Calculated properties

Compound & Space group & System & Functional & Remark & Result \\
\hline
isolated slab with 8 metal-atom layers built from bulk P42/nmc HfO$_2$ in the (112) orientation & - & indexed in a 3.6 × 3.6 × 5.2 Å basis, double-sided HF adsorption, 3 per side per 36 Å² cell & PBEsol on r²SCAN+rVV10 geometries & not checked against measurements; it may have no barrier to the lower form; sensitive to the arrangement of H; only metastable & magnitude of the difference between its faces' vacuum levels 0.00 eV \\
amorphous SiO$_2$ surface at a coverage of 4.1 Si-CH$_3$ groups per nm² & - & C atom (bonded to 3 H and Al; one of 2 alike) of intact adsorbed AlMe2(OiPr), surface concentration Γ = 0.69 nm⁻² & PBEsol ΔSCF on r²SCAN+rVV10 geometries & its lab check passed, but had no case like this; one small patch, and a learned potential made the glass & core-level C 1s binding energy (from the vacuum level of the adsorbate-free surface, calibrated to one measured line) 288.06 eV \\
single adsorbed cobalt atom on a pseudomorphic cobalt double layer supported on Cu(100) & - & - & transition-state theory on RPBE with PBEsol's prefactor & not checked against measurements; the added element's arrangement is assumed & rate per path of hopping in the easiest direction (25 °C) 3.2 s⁻¹; rate per path of hopping in the easiest direction (100 °C) 840 s⁻¹; rate per path of hopping in the easiest direction (250 °C) 490000 s⁻¹; rate per path of hopping in the easiest direction (400 °C) 1.7e+07 s⁻¹ \\
reaction [AlH(CH3)2]3(g) + RuO4(g) → RuAl(s) + 2 Al(CH3)3(g) + 5/4 O2(g) + 3/2 H2O(g) & - & - & optB88-vdW//rev-vdW-DF2 & this method missed its lab check, putting depositions too far uphill & electronic reaction energy 0.08 eV; reaction free energy with each gas at 1 bar (200 °C) -1.82 eV; reaction free energy with each gas at 1 bar (300 °C) -2.24 eV; reaction free energy with each gas at 1 bar (400 °C) -2.65 eV \\
gas-phase abstraction Ir(MeCp)(chd) + OH → Ir(cyclo[C(CH2)CHCHCHCH])(chd) + H2O & - & chd: 1,3-cyclohexadiene & PBE0-D3(BJ)//ωB97X-D3(BJ) & the same calculation in ωB97M-V missed its lab check on transition metals' reaction enthalpies & reaction enthalpy at 298 K -106.4 kJ/mol \\
Si & - & complex of a substitutional Ge atom and a substitutional Zn atom, +1 charge state, S = 3/2, near-C3v symmetry & r²SCAN on HSE06 geometries & the ground state is unsure; probably depends on the cell's size; sensitive to the k-mesh & net spin on all the Ge atoms 0.22 electrons; net spin on all the Si atoms 2.50 electrons; net spin on all the Zn atoms 0.29 electrons \\
amorphous In-Ga-Zn oxide (In:Ga:Zn = 3:1:2) & - & - & DFT (r2SCAN) & a learned potential made the glass; sensitive to soft modes & ionic part of the static dielectric constant 10.0 \\
SiBrCl$_2$(a) → SiBrCl(a) + Cl(a) on the Si-terminated (111) face of TiSi$_2$, Strukturbericht C54 & - & - & r²SCAN+rVV10//rev-vdW-DF2 & not checked against measurements & reaction energy (each species adsorbed separately) 0.08 eV \\
(0001) surface of β-Si$_3$N$_4$ terminated by NH$_2$ (6.0 nm⁻²) and NH (6.0 nm⁻²) & - & etch step (*N)2GeF2 + HCl(g) → (*N)GeClF2 + *NH (HCl breaking the Ge-N back bond; once the site has reacted with 1 HF; Ge in place of the reacting Si atom; the site also has a dative bond to *NH2), 1.50 nm² surface cell & HSE06-D3(BJ)//r²SCAN+rVV10 & not checked against measurements; a lower adsorbed state, with the proton already passed, may exist; a proton is already shared or passed in the adsorbed state & adsorption energy before reaction (negative if bound) -0.56 eV \\
low-density non-crystalline InGaZnO$_4$ (mass density 4.75 g/cm³) & - & Ga atom (bonded to 4 O; 3.50 Å from the defect) at interstitial H (charge -1; as H on metal; nearest metals Zn at 1.7 Å, In at 1.9 Å, In at 3.4 Å, Zn at 3.5 Å and Ga at 3.5 Å) & DFT (r2SCAN) & such values missed their lab check; a learned potential made the glass; usually not the lowest form at this charge; includes a lasting rearrangement of the glass & quadrupole coupling C_Q of ⁷¹Ga -14.4 MHz; field-gradient asymmetry η 0.87 \\
cubic NiAl & Pm$\bar{3}$m, cubic & unsupported Ø 0.79 nm nanowire with [100] axial orientation, made, periodic Al$_6$Ni$_6$ cell of 12 atoms, current parallel to the wire, at 300 K & RPBE on rescaled r²SCAN geometries & not checked against measurements; functionals differ widely on its moments; its moments gain little, and may vanish with more k-points & ballistic conductance 6.87 G₀; ballistic conductance per cross-sectional area 1.04 ×10¹⁵ S/m²; ratio to the bulk's ballistic conductance per area 1.08; ratio to the bulk's conductivity (at the same constant relaxation time) 0.606 \\
gaseous Ni(CO)3(NCMe) & - & name: (acetonitrile)tricarbonylnickel & B2GP-PLYP-D3(BJ)//ωB97X-D3(BJ) & not checked against measurements; spin-contaminated & anion vertical detachment energy (the anion is in loosely held pieces) 1.32 eV \\
HCl-mediated Si–O bond scission in the SiO$_2$ model cluster Si(OH)F$_2$-OSiH$_3$ in water & - & 3 additional explicit water molecules, 1 M preassociated etchant, alternative associative pathway, not the lowest path found & LC-ωPBE-D3(BJ)/SMD//B3LYP-D4 & this method missed its lab check & Gibbs energy barrier at 25 °C (largest rise from the reactants or any minimum reached first) 84.7 kJ/mol \\
removal of one fluorine atom from an isolated MnF$_3$ molecule to leave MnF$_2$ & - & - & CCSD(T)//ωB97X-D3(BJ) & not checked against measurements & bond dissociation energy at 0 K 3.05 eV \\
the Zr vacancy on Si/Zr-terminated CrB-type ZrSi(111) & - & ideal cut, lowest-energy termination & RPBE & not checked against measurements & effective formation energy (against the bulk, stoichiometric crystal at 300 °C) 1.13 eV \\
the reaction Sc(Me-amd)3* + H* → Sc(Me-amd)2* + HMe-amd* on Al/Sc-terminated Al3Sc(111) & - & HMe-amd: N,N'-dimethylacetamidine, Me-amd: N,N'-dimethylacetamidinate & r²SCAN+rVV10//rev-vdW-DF2 & the same calculation in rev-vdW-DF2 missed its lab check; the saddle is only one stage's, and another may be higher; DFT didn't follow the whole path & activation barrier from the separately adsorbed reactants 1.37 eV \\
amorphous Si$_{46}$N$_{32}$C$_{26}$H$_{28}$ (SiCN:H, [H] = 21 at.%) & - & reaction Si-N + H2O → Si-OH + H-N of one molecule with one Si-N bond, at one 1.79 Å bond picked for a low transition state and for a low product, with the attacked Si bonded to 1 H and 3 N, and the leaving N to 3 Si at angles of 89° and 120° to the bond, before the molecule comes & r²SCAN+rVV10 & the glass is a bond-switching model & Bader charge of the attacked Si 2.97 e; Bader charge of the leaving N -2.31 e \\
an isolated pair of neutral K and Cu atoms & - & lowest electronic state found, relative to the separate atoms & scalar-relativistic CCSD(T) & not checked against measurements & interaction energy (0.2 Å apart) 10320.4 eV; interaction energy (0.25 Å apart) 6362.4 eV; interaction energy (0.3 Å apart) 4085.6 eV; interaction energy (0.35 Å apart) 2750.0 eV; interaction energy (0.4 Å apart) 1939.0 eV; interaction energy (0.45 Å apart) 1418.3 eV \\
the gas-phase oxidative addition W(CO)5 + SiH4 → WH(SiH3)(CO)5 & - & - & ωB97X-D3(BJ) & the bond is only partly broken in the product & Hirshfeld charge on the W in the product -0.01 e \\
the reaction O2* → 2 O* on Pt(111) & - & - & optB88-vdW//rev-vdW-DF2 & the same calculation in rev-vdW-DF2 missed its lab check & activation barrier from the adsorbed reactant 0.32 eV; energy of the transition state relative to the gas-phase reactant -0.52 eV \\
W(110) (clean surface) & - & reaction [C5H7O2]* + HfI4 → I* + [C5H7O2]HfI3* at a full inhibitor layer of acetylacetone (enol) (bound by Hacac → C5H7O2* + ½ H2; 2.7 per nm²), 10 Pa gas pressure, 1.48 nm² cell & transition-state theory on r²SCAN+rVV10 & not checked against measurements; with estimated vibrations & Arrhenius activation energy of the reaction from the adsorbed state (250 °C) 1.48 eV; log10 of the prefactor of the reaction from the adsorbed state in s⁻¹ (250 °C) 12.1; log10 of the rate constant of the reaction from the adsorbed state in s⁻¹ (250 °C) -2.2; log10 of the reverse rate constant in s⁻¹ (250 °C) 1.1; log10 of the forward rate per site in s⁻¹, ignoring the reverse reaction (250 °C) -11.6 \\
Si_Ga-H complex near the a-HfO$_2$/a-InGa$_3$Zn$_2$O$_8$ interface & - & at a depth of 3.0 Å in amorphous InGa$_3$Zn$_2$O$_8$ from interface 1 & HISS & one site in one model; not checked against measurements & passivation reaction energy (negative if exothermic) exchanging atoms with H2 molecules (Fermi level at mid-gap of amorphous InGa3Zn2O8) -2.22 eV \\
Mo(110) (clean surface) & - & MoO2Cl2 adsorbed on a full inhibitor layer of trichloro(propyl)silane (bound by Si(nPr)Cl3 → SiC3H7* + 3 Cl*; 2.0 per nm²), 1.54 nm² supercell & optB88-vdW//r²SCAN+rVV10 & not checked against measurements; it binds more strongly between the inhibitors & molecular adsorption energy (negative if bound) -0.71 eV \\
e + RuHCl3 → H + RuCl3+ + 2e (dissociative ionization, gas phase) & - & - & CCSD(T)//ωB97X-D3(BJ) & not checked against measurements; some of this molecule's thresholds have a large triples correction; a ground state's spin is unsure & thermochemical threshold energy at 0 K 11.90 eV \\
the reaction AlH(CH3)2Cl* + Cu* → AlH(CH3)Cl* + Cu(CH3)* on Al-terminated θ-CuAl2(001) & - & - & rev-vdW-DF2 & further bonds break past the saddle & Al-C distance in the transition state (breaking bond) 2.51 Å; C-Cu distance in the transition state (forming bond) 2.57 Å; magnitude of the transition state's imaginary frequency (rigid slab) 175 cm-1; net Bader charge on the adsorbate in the transition state -2.01 e; zero-point correction to the forward barrier -0.02 eV \\
reaction RhCp(CO)2* → Rh(CO)2* + (Cp)* on Rh(111) precovered with 5.1 H per nm² & - & surface cell area 1.57 nm² & harmonic transition-state theory on rev-vdW-DF2 & this method missed its lab check on clean surfaces' barriers; only an estimate, as no saddle converged; may be too fast, as any rise to the separated fragments isn't counted; DFT didn't follow the whole path & log10 of the forward rate constant in s⁻¹ (200 °C) 7.7; log10 of the forward rate constant in s⁻¹ (300 °C) 8.6; log10 of the forward rate constant in s⁻¹ (400 °C) 9.2; log10 of the reaction probability per collision from the gas (300 °C, if the layer doesn't block it) 0.0 \\
the reaction CCHCH2CCCHCHC* → CCH2CHC* + CCHCHC* on Ru(0001) precovered with 2.0 CN per nm² & - & 1.02 nm² cell & RPBE//rev-vdW-DF2 & not checked against measurements; close to its periodic image, so may depend on the cell's size & reaction energy (each species adsorbed separately) -0.52 eV \\
isolated neutral Fe–Kr diatomic system & - & lowest potential curve found, separated-atom asymptote set to zero & scalar-relativistic r²SCAN & not checked against measurements & interaction energy (0.25 Å apart) 9663.8 eV; interaction energy (0.3 Å apart) 6379.9 eV; interaction energy (0.35 Å apart) 4281.2 eV; interaction energy (0.4 Å apart) 2922.8 eV; interaction energy (0.45 Å apart) 2074.6 eV; interaction energy (0.5 Å apart) 1522.9 eV \\
wurtzite Al$_{0.75}$Sc$_{0.25}$N with 16.7% Ga on the cation sublattice & - & (0001) layer biaxially strained by +2%, one quasi-random Al$_{28}$Sc$_{12}$Ga$_8$N$_{48}$ structure, one polar domain & r²SCAN+rVV10 & - & clamped-ion piezoelectric constant e33 -0.47 C/m²; internal-strain part of the piezoelectric constant e33 3.07 C/m²; clamped-ion elastic constant C33 364 GPa \\
anatase-structured TiO$_2$ & - & (112) film coherently strained by 0% in plane, I41/amd, crystal frame of undistorted anatase with a ≤ b & r²SCAN+rVV10 & not checked against measurements & lattice constant a 3.775 Å; lattice constant b 3.775 Å; lattice constant c 9.529 Å; volume per formula unit 33.94 Å³ \\
vapor-phase ligand metathesis of SiH$_2$I$_2$ with BH$_3$ giving SiH$_3$I and BH$_2$I & - & - & ωB97M-V//ωB97X-D3(BJ) & not checked against measurements & activation enthalpy at 298 K (from separated reactants, singlet path) 40.5 kJ/mol \\
TaN(001)/a-HfO$_2$/TaN(001) MIM stack with an additional O areal density of 4.8 nm⁻² & - & heterointerface 1 & LAK & one small model of the interface; the same calculation in HSE06 failed its lab check on electron barriers & hole barrier from the Fermi level to the oxide's VBM 3.26 eV \\